* ULiO3 (space group R-3c): r2SCAN meta-GGA elastic stiffness c44 75.10 GPa, largest on-site spin moment 0.893 μ_B, Poisson's ratio (Voigt–Reuss–Hill average) 0.301, polycrystalline P-wave velocity 5.280 km s⁻¹, transverse sound velocity v_t of the polycrystalline aggregate 2.818 km s⁻¹, Debye temperature from elastic constants 400.3 K